First-principles data

Q: What does DFT-r2SCAN give for orthorhombic SmCoGe2 (Cmcm)?
A: The ωp is 4.49 eV, the rms Fermi velocity ⟨v_F²⟩^(1/2) is 5.66 ×10⁵ m/s, the ρλ is 14.1 ×10⁻¹⁶ Ω m², the ħω_p,min is 2.65 eV, the max. plasma freq. is 5.48 eV and the best-axis ρλ is 9.68 ×10⁻¹⁶ Ω m².

Task: estimate the r2SCAN+rVV10 result for AuSn2GeTe4 (P2/m).
Answer: ωp 4.14 eV, rms Fermi velocity ⟨v_F²⟩^(1/2) 8.09 ×10⁵ m/s, ρλ 24.8 ×10⁻¹⁶ Ω m², ħω_p,min 3.79 eV, max. plasma freq. 4.64 eV and best-axis ρλ 20.7 ×10⁻¹⁶ Ω m²

Q: What does DFT-r2SCAN give for LaMgAuGa (F-43m)?
A: The ωp is 5.41 eV, the rms Fermi velocity ⟨v_F²⟩^(1/2) is 8.36 ×10⁵ m/s and the ρλ is 14.3 ×10⁻¹⁶ Ω m².

Task: estimate the DFT-r2SCAN result for β-divanadium nitride (P-31m).
Answer: ωp 3.50 eV, rms Fermi velocity ⟨v_F²⟩^(1/2) 3.03 ×10⁵ m/s, ρλ 12.7 ×10⁻¹⁶ Ω m², ħω_p,min 3.25 eV, max. plasma freq. 3.95 eV and best-axis ρλ 9.98 ×10⁻¹⁶ Ω m²

Q: What does DFT-r2SCAN give for hexagonal Sc2MnCo3 (P63/mmc)?
A: The ωp is 3.11 eV, the rms Fermi velocity ⟨v_F²⟩^(1/2) is 2.92 ×10⁵ m/s, the ρλ is 17.0 ×10⁻¹⁶ Ω m², the ħω_p,min is 3.03 eV, the max. plasma freq. is 3.27 eV and the best-axis ρλ is 16.5 ×10⁻¹⁶ Ω m².

Q: What does DFT-r2SCAN give for orthorhombic Ti4AgIn (Cmmm)?
A: The ωp is 3.24 eV, the rms Fermi velocity ⟨v_F²⟩^(1/2) is 3.45 ×10⁵ m/s, the ρλ is 18.7 ×10⁻¹⁶ Ω m², the ħω_p,min is 3.17 eV, the max. plasma freq. is 3.30 eV and the best-axis ρλ is 16.6 ×10⁻¹⁶ Ω m².

Task: estimate the DFT-r2SCAN result for LaRh (Cmcm).
Answer: ωp 3.03 eV, rms Fermi velocity ⟨v_F²⟩^(1/2) 5.01 ×10⁵ m/s, ρλ 28.8 ×10⁻¹⁶ Ω m², ħω_p,min 2.44 eV, max. plasma freq. 3.64 eV and best-axis ρλ 22.1 ×10⁻¹⁶ Ω m²

Task: estimate the DFT-r2SCAN result for ScZrPd2 (P4/mmm).
Answer: ωp 5.39 eV, rms Fermi velocity ⟨v_F²⟩^(1/2) 4.99 ×10⁵ m/s, ρλ 9.09 ×10⁻¹⁶ Ω m², ħω_p,min 5.32 eV, max. plasma freq. 5.43 eV and best-axis ρλ 8.72 ×10⁻¹⁶ Ω m²

Task: estimate the DFT-r2SCAN result for tetragonal La5Au3Al17 (I4mm).
Answer: ωp 2.08 eV, rms Fermi velocity ⟨v_F²⟩^(1/2) 3.56 ×10⁵ m/s, ρλ 46.3 ×10⁻¹⁶ Ω m², ħω_p,min 1.67 eV, max. plasma freq. 2.26 eV and best-axis ρλ 40.3 ×10⁻¹⁶ Ω m²

Q: What does DFT-r2SCAN give for Y2Rh3Sb (P63/mmc)?
A: The ωp is 2.57 eV, the rms Fermi velocity ⟨v_F²⟩^(1/2) is 3.24 ×10⁵ m/s, the ρλ is 25.9 ×10⁻¹⁶ Ω m², the ħω_p,min is 1.99 eV, the max. plasma freq. is 3.45 eV and the best-axis ρλ is 14.9 ×10⁻¹⁶ Ω m².

Task: estimate the DFT-r2SCAN result for orthorhombic Zr2NbGe6 (C222).
Answer: ωp 4.31 eV, rms Fermi velocity ⟨v_F²⟩^(1/2) 6.59 ×10⁵ m/s, ρλ 18.3 ×10⁻¹⁶ Ω m², ħω_p,min 4.08 eV, max. plasma freq. 4.44 eV and best-axis ρλ 16.8 ×10⁻¹⁶ Ω m²

Task: estimate the DFT-r2SCAN result for tetragonal LaPt2AlSi (P4/nmm).
Answer: ωp 4.62 eV, rms Fermi velocity ⟨v_F²⟩^(1/2) 5.08 ×10⁵ m/s, ρλ 12.6 ×10⁻¹⁶ Ω m², ħω_p,min 3.19 eV, max. plasma freq. 5.18 eV and best-axis ρλ 10.1 ×10⁻¹⁶ Ω m²